First-principles data

At the r2SCAN with half a core hole level, an O atom (neighbours Ga at 1.85 Å (which has 4 O), In at 2.06 Å (4 O), In at 2.14 Å (5 O); 2.52 Å from the defect) at an O vacancy (charge 0; the missing O was bonded to 4 In; nearest metals In at 1.8 Å, In at 2.2 Å, In at 2.3 Å, In at 2.5 Å and In at 3.7 Å) in amorphous In-Ga-Zn-O (In:Ga:Zn = 5:1:3) (remark: such values missed their lab check; a learned potential made the glass) shows a defect-induced shift of the same atom's O K-edge onset of -0.50 eV and a defect-induced shift of the same atom's O K-edge absorption centroid of -0.37 eV. At the PBE0-D3(BJ) level, the gas-phase reaction Ir(MeCp)(chd) → Ir(MeCp) + chd (chd: 1,3-cyclohexadiene) (remark: not checked against measurements) shows a bond dissociation enthalpy, ΔH_298 of 466.5 kJ mol⁻¹ and a ΔrS(298 K, 1 bar) of 220 J/(mol K). According to LAK on r2SCAN geometries, an O atom (bonded to 1 In, 1 Ga and 2 Zn; 3.28 Å from the defect) at an O vacancy (charge 0; the missing O was bonded to 2 Ga and 2 Zn; nearest metals Ga at 1.4 Å, Zn at 1.6 Å, Zn at 2.3 Å, Ga at 2.4 Å and Zn at 3.5 Å) in InGaZnO4 in the amorphous state (remark: such values missed their lab check; a learned potential made the glass) has a ¹⁷O quadrupole coupling constant (C_Q) of 2.40 MHz. At the r2SCAN+rVV10 level, a Hf atom (in C9H24HfN3; bonded to 3 N, and to 3 O of the surface) of the adsorbed product of the step Hf(NEtMe)4 → Hf(NEtMe)3* + NEtMe* on clean α-Al2O3(0001) surface (adsorbate coverage of 0.73 per nm²) (remark: the product may have lower forms) shows a shortest Hf–N bond length of 2.00 Å, a longest Hf–N bond length of 2.29 Å, a shortest Hf–O bond length to the surface of 2.14 Å, a longest Hf–O bond length to the surface of 2.28 Å and a z coordinate relative to the highest non-hydrogen atom of the slab without adsorbate of 1.6 Å. According to RPBE//rev-vdW-DF2, the reaction CHCHC(O)CHCCHC* + O* → CCHC(O)CHCCHC* + OH* on Ru(0001) has a transition-state energy relative to the separately adsorbed reactants of 1.44 eV. At the ωB97M-V/SMD//B3LYP-D4 level, the second intermediate in the aqueous cleavage of the Si-Si bond of SiH2(OH)-SiH2PH2 (a cluster model of phosphorus-doped silicon) by OH⁻ (3 further explicit waters, etchant at 1 mol/L, associative path; at this point: with the bond broken and a new group on the center) shows an intrinsic atomic orbital partial charge on the central silicon atom of 1.36 e and a partial charge on the leaving silicon from intrinsic atomic orbital analysis of -0.18 e. At the G₀W₀@r2SCAN + r2SCAN relaxation energies level, the Cl interstitial (Cl_{i}) in tetragonal GeO2 (remark: a lower state may be missing; an unsure finite-size correction; a charge may not be stable; the host's gap may be too narrow; not converged with the cell's size; not checked against measurements) shows a transition level ε(2+/3+) measured from the VBM of 1.49 eV. At the r2SCAN-D4/SMD//B3LYP-D4 level, the aqueous cleavage of the Si-O bond of Si(OSiH3)2(OH)-OSiH3 (a cluster model of SiO2) by NH3 (3 further explicit waters, etchant at 1 mol/L, associative path) (remark: this method missed its lab check) shows a Δ‡G at 25 °C (greatest increase from the reactants or any preceding local minimum) of 100.9 kJ mol⁻¹ and a lg(k/s⁻¹) per bond from Eyring theory at 25 °C and c(etchant) = 1 mol/L of -4.9. According to ωB97X-D3(BJ), the reactant complex of the gas-phase reaction HN(CH3)2 + Si(NH2)(OSiH3)3 → NH3 + Si(OSiH3)3(N(CH3)2) (singlet; second reactant: a molecular model of an amino group on oxide; surface modeled: silicon oxynitride) has a S_rel (298 K, 1 bar, separated reactants as zero) of -181.9 J/(mol K) and a Hirshfeld charge of the first reactant fragment of 0.08 e. According to PBEsol ΔSCF on r2SCAN+rVV10 geometries, a Cl atom (in Cl3Si; bonded to Si; one of 3 alike) of reacted SiCl4 (split into Cl3Si (on O) and Cl (with no bond to the surface)) on AlN(10-10), with one OH on each top Al and one H on each top N (coverage 1.08 per nm²) (remark: its lab check passed, but had no case like this; the surface is metastable, as it has a lower form; other products may be lower) has a binding energy E_b of the chlorine 2p3/2 level with respect to the vacuum level of the surface without adsorbates (calibrated to one measured line) of 204.47 eV. At the harmonic transition-state theory on rev-vdW-DF2 level, the reaction Al(CH3CH(CH2)CH3)3Cl* → Al(CH3CH(CH2)CH3)2Cl* + CH3CH(CH2)CH3* on Al/Co-terminated CoAl(110) (remark: this method missed its lab check on barriers; an earlier saddle may be higher) shows a decadic logarithm of the forward rate coefficient in s⁻¹ at 200 °C of 7.6, a decadic logarithm of the forward rate coefficient in s⁻¹ at 300 °C of 8.6, a decadic logarithm of the forward rate coefficient in s⁻¹ at 400 °C of 9.2 and a log10 of the reverse rate coefficient in s⁻¹ per surface site at 300 °C, for unit coverages of the reacting species of -1.5. At the scalar-relativistic Hartree-Fock level, an isolated neutral Fe–Lu atom pair (lowest electronic state found, relative to the separated-atom limit) (remark: not checked against measurements) shows an interatomic potential at 1.3 Å of 33.13 eV, an interatomic potential at 1.4 Å of 22.43 eV, an interatomic potential at 1.5 Å of 15.65 eV, an interatomic potential at 1.6 Å of 11.33 eV, an interatomic potential at 1.8 Å of 6.357 eV and an interatomic potential at 2 Å of 3.356 eV. According to r2SCAN+rVV10, monoclinic P21/c Hf0.5Zr0.5O2 doped with 6.25% Ge on the cation sites (epitaxially strained to the (001) plane of the polar phase at -3% biaxial strain, in its own lowest-energy orientation, single Hf15Zr15Ge2O64 SQS) has an average dynamical charge of Ge, Born (transverse) of 4.46 e, an average dynamical charge of Hf, Born (transverse) of 5.16 e, an average dynamical charge of Zr, Born (transverse) of 5.27 e and an average dynamical charge of O, Born (transverse) of -2.58 e. According to HSE06-D3(BJ)//r2SCAN+rVV10, the etch step COF2(g) → COF (on 1 Ga and 1 N) + F (on 1 Ga) (COF2 breaking its C-F bond) on unpassivated GaN(10-10) surface (0.99 nm² supercell) (remark: the saddle covers only a later part of the step) has a computed HOMO–LUMO gap of the thin slab at the transition state, including surface states of 2.74 eV. According to GGA-PBEsol, Sn on C's site in 3C-SiC [F-43m] (neutral) has a shortest Sn–Si distance around Sn (×4) of 2.28 Å and a Sn–Si stretching force constant for the 4 nearest Si neighbors of 17.0 eV/Å². According to HSE, the Ti-vacancy pair (Ti_{Ga}–Vac_{Ga}) in monoclinic Ga2O3 (charge 0, spin 1, on the Ga site with 4 O at a mean 1.84 Å and the Ga site with 4 O at a mean 1.84 Å, about C2h symmetry, nucleus: O with 2 Ga at 1.98 Å, with the most spin, mean of 2 alike) has a ¹⁷O HFC principal value A_ii (lowest in magnitude) of 44.2 MHz, a ¹⁷O HFC principal value A_ii (second largest in magnitude) of 45.4 MHz, a principal component of A(¹⁷O) with the largest absolute value of -159 MHz and a core correction A_1c to the ¹⁷O Fermi-contact hyperfine coupling of 58.2 MHz. According to GGA-PBEsol, IrLi [P-6m2, #187] (remark: not checked against measurements) has a specific Sharvin conductance, (0001) plane of 0.0750 ×10¹⁵ S/m², a specific Sharvin conductance, (10-10) plane of 1.17 ×10¹⁵ S/m², a specific Sharvin conductance, (11-20) plane of 1.23 ×10¹⁵ S/m², a specific Sharvin conductance, (10-11) plane of 1.04 ×10¹⁵ S/m² and a ⟨G/A⟩ in the ballistic limit, averaged over all plane normals of 0.947 ×10¹⁵ S/m². At the r2SCAN ΔSCF on r2SCAN+rVV10 geometries level, a surface O atom (bonded to Si, and to Mo of the adsorbate; level with the adsorbate-free surface's top heavy atom; one of 2 alike) beside the adsorbed product of the step O-H* + O-MoO2Cl* → (O)2MoO2* + HCl (earlier: MoO2Cl2 binds at O-H and loses Cl as HCl) on silicon (100) surface (2×1) whose dimers each carry one hydrogen atom and one OH group, with all the groups on the same side of the row (adsorbate coverage of 0.85 per nm²) (remark: its lab check passed, but had no case like this; the product may have lower forms; less sure, as electrons probably drifted into a level that the hole pulls down) shows a binding energy E_b of the oxygen 1s level with respect to the vacuum level of the surface without adsorbates (calibrated to one measured line) of 535.76 eV. At the r2SCAN+rVV10 level, the reaction Si-F + H2O → Si-OH + HF of one molecule with one Si-F bond in FSG (SiOF) with 7 at.% F (modeled as Si36F8O68) (cleavage of one 1.59 Å bond chosen for a low-lying transition state, between an attacked Si bonded to 1 F and 3 O and a leaving F bonded to 1 Si) (remark: the glass is a bond-switching model) shows a computed HOMO–LUMO gap at Γ of the initial molecule-free cell of 6.39 eV, a computed reactant-state energy gap of the cell at the Gamma point (molecule alongside) of 5.85 eV, a computed E_g (Γ point, TS) of 6.35 eV and a computed cell bandgap at the Γ point after the reaction of 6.32 eV. According to transition-state theory with Eckart tunneling on CCSD(T)//ωB97X-D3(BJ), the gas-phase reaction CH3CH2OH + cyclo[NHSiH2NHSiH2] → CH3CH2OSiH2NHSiH2NH2 (second reactant: a molecular model of a silazane ring of two Si; surface modeled: silicon nitride) (remark: not checked against measurements; a structure keeps a stray imaginary mode) has a log10 of the bimolecular rate constant in cm³/(molecule·s) at 100 °C (high-pressure limit) of -20.2, a log10 of the bimolecular rate constant in cm³/(molecule·s) at 200 °C (high-pressure limit) of -19.2, a log10 of the bimolecular rate constant in cm³/(molecule·s) at 300 °C (high-pressure limit) of -18.4 and a log10 of the bimolecular rate constant in cm³/(molecule·s) at 400 °C (high-pressure limit) of -17.9. According to LAK + Landauer transport, the Σ3 (112)[1-10] symmetric tilt grain boundary in CsCl-type IrAl (remark: the same calculation in r2SCAN missed its lab check on pure metals' clean boundaries) has a resistance-area product of 3.23 fΩ m², a mean electron reflectance of 47.7 % and a G/A (Landauer) of 0.1480 ×10¹⁵ S/m². According to r2SCAN+rVV10, HCOOH* on rutile TiO2(110) chlorinated with 2.6 on-top and 2.6 bridging Cl per nm² (molecular adsorbate, areal density 0.87 nm⁻²) has a surface distortion energy of 0.43 eV, a molecular deformation energy on adsorption of 0.19 eV, an adsorbate-surface interaction energy E_int at the adsorbed geometry of -2.12 eV, an adsorption energy contribution from nonlocal vdW correlation of -0.29 eV, a zero-point energy change upon adsorption (ΔZPE) of 0.05 eV and an ω_max of the adsorbate (harmonic) of 3103 1/cm. At the r2SCAN+rVV10 level, the band of the N-H stretch of hydrogen-bonded NH2 bonded to two Si (the lower in wavenumber of 2 such; one mode per cell) at the reacting site after the step N-H* + MoCl5 → N-MoCl4* + HCl on β-Si3N4(0001) functionalized with NH2 at 6.0/nm² and NH at 6.0/nm² (1.5 nm² supercell) (remark: the product may have lower forms) shows an average length of the stretching bonds of 1.051 Å, a Cartesian interatomic force constant along the bond of 28.2 eV/Å² and a H···N hydrogen bond distance of 1.95 Å. At the r²SCAN level, the Si-vacancy pair (Si_{Hf}–Vac_{O}) in ferroelectric orthorhombic HfO2 (ground-state structure at each charge state q) (remark: the supercell may bias an open shell's anisotropy; not checked against measurements) shows a P_min (q = +1, E_F at VBM), lowest principal value of the elastic dipole tensor P_ij (P > 0 for expansion) of -23.9 eV, an intermediate principal value of the elastic dipole tensor (positive = expansive) for charge state +1, Fermi level at the VBM of -14.2 eV and a P_max(q = +1, E_F = E_VBM), largest eigenvalue of the elastic dipole tensor (positive = expansion) of -2.8 eV. At the r²SCAN level, interstitial N (N_{i}) diffusion in AlRh [Pm-3m, #221] (rate-limiting transition state for 3D diffusion, N with 2 Al and 2 Rh neighbors) shows a shortest N-Al interatomic distance of 1.84 Å, a shortest N-Rh interatomic distance of 1.98 Å, a shortest distance from N to any Rh site of the undistorted host lattice of 1.59 Å and a N jump distance of 1.40 Å. At the r²SCAN level, NTa [P-6m2, #187] (WC structure, sheared on the (10-10) plane in the [0001] direction, all other stresses zero) shows a true (Cauchy) shear stress when sheared by 1.4% of 3.51 GPa, a true (Cauchy) shear stress when sheared by 3.5% of 8.70 GPa, a true (Cauchy) shear stress when sheared by 7% of 16.8 GPa, a true (Cauchy) shear stress when sheared by 10.5% of 23.4 GPa, a true (Cauchy) shear stress when sheared by 12.2% of 25.7 GPa and a true (Cauchy) shear stress when sheared by 14% of 27.3 GPa. At the optB88-vdW//rev-vdW-DF2 level, NO* dissociation to N* and O* on the Al-terminated RuAl(100) surface (remark: not checked against measurements) shows a reaction energy with each species adsorbed separately of -1.89 eV. At the harmonic transition-state theory on optB88-vdW//rev-vdW-DF2 level, the reaction Mo(cyclo[CCHCHCHCHCH])(C6H6)* → Mo(C6H6)* + cyclo[CCHCHCHCHCH]* on Si-terminated hexagonal MoSi2(10-11) (remark: the same calculation in rev-vdW-DF2 missed its lab check on barriers) shows a decadic logarithm of the forward rate coefficient in s⁻¹ at 200 °C of 12.4, a decadic logarithm of the forward rate coefficient in s⁻¹ at 300 °C of 12.4, a decadic logarithm of the forward rate coefficient in s⁻¹ at 400 °C of 12.5 and a log10 of the reverse rate coefficient in s⁻¹ per surface site at 300 °C, for unit coverages of the reacting species of 5.0. At the r2SCAN+rVV10 level, W(110) under 1.5% of biaxial compression shows a surface d-band centre of W, referenced to the Fermi energy of -0.02 eV. At the HSE06 + Boltzmann transport with a constant mean free path level, RuSc2Si2 [C2/m, #12] (r2SCAN-relaxed structure, b < c < a) (remark: the same calculation in r2SCAN missed its lab check; so anisotropic that a polycrystal's value can lie far from the mean) shows an apparent charge-carrier density from the modulus of the mean Hall constant at 295 K of 1.28 ×10²² cm⁻³ and a Hall mobility per nm of mean free path at 295 K of 0.982 cm²/Vs. At the r2SCAN ΔSCF level, a Ga atom (neighbours O at 1.89, 1.97, 1.99, 2.06 and 2.07 Å; H at 1.78 Å; nearest metal In at 3.10 Å; 1.78 Å from the defect) at interstitial H (charge -1; as H on metal; nearest metals Ga at 1.8 Å, In at 2.0 Å, In at 2.7 Å, In at 3.0 Å and Ga at 3.0 Å) in amorphous In-Ga-Zn-O (In:Ga:Zn = 2:2:1) (remark: not checked against measurements; a learned potential made the glass; usually not the lowest form at this charge; without the cell's charged background, about 0.2 eV higher per unit of positive charge) shows a Ga 2p BE shift vs. mean Ga BE of the defect-free film of -0.40 eV. At the r2SCAN+rVV10 level, the reaction Ge2H6(g) → GeH3* + GeH3* (dissociative adsorption; GeH3 goes to the Sn atom and GeH3 to the Ge atom) at the two atoms of one dimer (bare Ge and bare Sn) on hydrogen-passivated (2×1) reconstruction of the germanium (001) surface, outside the reaction site (surface cell area 2.56 nm²) (remark: this method missed its lab check on barriers; a lower path may exist; other bonds change too; the product isn't quite the equation's) shows a backward reaction barrier of 1.05 eV.